Calculated properties

Ba2Pt (Pnma, orthorhombic), no spin / DFT (r2SCAN) / theoretical density: 5.81 g/cm3 / cohesive energy: 3.97 eV atom⁻¹ / electronic density of states at the Fermi level N(E_F): 0.415 per eV per atom
Tl2Sr(SeO4)2 (R-3m) / DFT (r2SCAN) / theoretical density: 6.11 g/cm3 / energy relative to competing phases: -2 meV per atom / cohesive energy: 3.94 eV atom⁻¹
Bi3O2S2Cl (P4/nmm, tetragonal) / r²SCAN+rVV10 / theoretical density: 7.68 g/cm3 / energy relative to competing phases: 1 meV per atom / cohesive energy: 3.66 eV atom⁻¹
GaTeCl (P1, triclinic) / r²SCAN+D4 / theoretical density: 4.34 g/cm3 / energy relative to competing phases: 18 meV per atom [measured: GaTeCl (phase not stated): density 4.17 g/cm³]
YAsSe (Pnma, orthorhombic) / DFT (r2SCAN) / theoretical density: 5.99 g/cm3 / energy relative to competing phases: -35 meV per atom / cohesive energy: 4.83 eV atom⁻¹ / electronic density of states at the Fermi level N(E_F): 0.00 per eV per atom
Rb2BaTa2O7 (I4/mmm, tetragonal) / DFT (r2SCAN) / theoretical density: 7.03 g/cm3 / energy relative to competing phases: -43 meV per atom / cohesive energy: 6.25 eV atom⁻¹
Na3Hg2 (P42/mnm, tetragonal) / DFT (r2SCAN) / theoretical density: 5.68 g/cm3 / energy relative to competing phases: -9 meV per atom / cohesive energy: 1.06 eV atom⁻¹ / electronic density of states at the Fermi level N(E_F): 0.35 per eV per atom [measured: density 5.66 g/cm³ (Na3Hg2 type, X-ray density from lattice parameters)]
NaLaTa2O7 (I-4m2, tetragonal) / DFT (r2SCAN) / theoretical density: 6.54 g/cm3 / energy relative to competing phases: 58 meV per atom / cohesive energy: 6.89 eV atom⁻¹